Computed values

Al4N3P (Pm, no. 6)
functional: DFT (r2SCAN)
remark: without LO-TO splitting
top zone-centre optical mode: 730 cm⁻¹

C2Mo3N2Ru (P-3m1, no. 164)
functional: DFT (LDA)
density of states within about 0.2 eV of the Fermi energy: 0.400 states/eV per atom

base-centered orthorhombic (BCO) NiTi
functional: WC
density of states within about 0.2 eV of the Fermi energy: 0.678 states/eV per atom
average Fermi velocity: 2.174 10⁵ m/s

Al2AsSb (I-42d, no. 122), ε_biax = -1.2% in the (001) plane
functional: DFT (r2SCAN)
computed bandgap energy: 1.53 eV

CuGeZr2 (P4/mmm, no. 123)
functional: DFT (PBEsol)
Debye temperature (elastic): 272.2 K

Br6SnZr (R-3, no. 148)
functional: DFT (PBEsol)
bulk modulus K: 18 GPa

Al2MoNi (Fm-3m, no. 225), ε_biax = +1% in the (001) plane
functional: DFT (LDA)
lowest optical-branch frequency at the BZ center (negative for an imaginary mode): 181.5 cm⁻¹

NbPt3 (Pm-3m, no. 221), keeping the NbRh3 lattice
functional: SCAN
density of states within about 0.2 eV of the Fermi energy: 1.127 states/eV per atom
average Fermi velocity: 2.865 10⁵ m/s

B6TaW2 (R-3m, no. 166), uniaxial strain ∥ [11-20]: -1.5%
functional: DFT (r2SCAN)
remark: without LO-TO splitting
top zone-centre optical mode: 926 cm⁻¹

Al3AsInSb3 (R3m, no. 160)
functional: PET-OMAD-S (machine-learned potential)
mean atomic volume: 28.8 Å³/atom

Al2CoIr (Fm-3m, no. 225)
functional: DFT (LDA)
computed bandgap energy: 0.00 eV

Al4As2BSb3 (R3m, no. 160)
functional: SevenNet-0 (machine-learned potential)
Voigt–Reuss–Hill shear modulus: 16.49 GPa
Young's modulus (Voigt–Reuss–Hill average): 45.13 GPa
C11: 74.75 GPa
C12: 44.66 GPa
C13: 42.82 GPa
C33: 111.4 GPa

Mg2Sc2MoWO8 (C2/m)
functional: PET-OMat-S (machine-learned potential)
remark: not the ground state; doubtful: it relaxed to a cell whose proportions differ from the given one's by over 8%; without LO-TO splitting
top zone-centre optical mode: 584 cm⁻¹

As3Ba3In2P (C2, no. 5), at 2 GPa
functional: HISS
mean atomic volume: 30.3 Å³/atom

SrYZn (P4/nmm, no. 129)
functional: DFT (r2SCAN)
remark: doubtful
intrinsic resistivity at 300 K: 127.6 uOhm cm

strontium selenate (I41/a, no. 88)
functional: r2SCAN+D4
computed bandgap energy: 4.61 eV

Li2PRb (R-3m, no. 166)
functional: PBEsol+D3(BJ)
mean atomic volume: 21.8 Å³/atom

tantalum nitride (P-62m, no. 189), at 2 GPa
functional: HISS
computed bandgap energy: 0.00 eV
lab value: TaN (ε, hexagonal, P-62m) at ambient pressure: band gap 0 eV (a metal, no gap)

HNTi (F-43m, no. 216), shear strain of +4.5% between the [001] and [110] directions
functional: DFT (LDA)
remark: without LO-TO splitting
top zone-centre optical mode: 1248 cm⁻¹

Nb2TaW3 (Cmm2, no. 35)
functional: DFT (LDA)
remark: doubtful: it includes the strain energy of another functional's geometry
ΔHf: -0.02 eV per atom

IrSi2Ti (Pmn21, no. 31)
functional: DFT (PBEsol)
density of states within about 0.2 eV of the Fermi energy: 0.522 states/eV per atom

dicobalt silicide (Fm-3m, no. 225), ε_biax = -1% in the (001) plane
functional: DFT (r2SCAN)
density of states within about 0.2 eV of the Fermi energy: 1.226 states/eV per atom
average Fermi velocity: 3.205 10⁵ m/s
near-EF spin polarization: -55.94 %
maximum spin magnetic moment on a single atom: 0.446 Bohr magnetons
strain energy: 1.984 meV/atom
direction-averaged in-plane stress σip (positive for tension): -2.771 GPa

Ca3Cl3P (Pm, no. 6), keeping the Cd3PCl3 lattice
functional: DFT (r2SCAN)
low-frequency dielectric constant: 6.6

VCrPt4 (Pmmm), +1.5% uniaxial strain along [010]
functional: DFT (r2SCAN)
remark: doubtful
longest Pt–X distance (X = first-shell neighbor): 2.827 Å
average strain perpendicular to the loading direction: -0.571 %